Calculated properties

Crystal; Case; Functional; Remark; Result
GaN (hexagonal, P63mc) with 2.78% Zn occupancy on the Ga site (1.2×10²¹ cm⁻³); neutral dopants in a periodic supercell, undoped r2SCAN lattice parameters, without SOC; LAK on r²SCAN geometries; the same calculation in HSE06 missed its lab check; shift of the absorption edge to higher energy 0.139 eV
β-Ga2O3 (C2/m) with Br on 5.56% of the O sites (3.2×10²¹ cm⁻³); periodic array of neutral dopants, site beside 3 Ga (1 of them tetrahedral), at the undoped r2SCAN lattice, no spin-orbit coupling; HSE06 on r²SCAN geometries; "this method missed its lab check; forms that distort the whole host were lower"; "band-filling shift of the absorption edge for as many electrons in the rigid bands of the dopant-free host 1.958 eV; m*_opt (undoped host, rigid bands, same electron concentration) 0.564 m0; unscreened plasma frequency ħω_p (rigid-band model of the undoped host, same electron density) 2.78 eV"